r2SCAN+U+rVV10 shifted to the HSE06 gap predicts that Mn5Te4O12Cl2 (P21/c) has a static refractive index n(0) of 2.01, a clamped-ion dielectric permittivity ε(∞) of 4.05, a refractive index at 589 nm of 2.07, a Δn (long-wavelength limit) of 0.099, an optical birefringence at 589 nm of 0.112 and an Abbe no. of 24.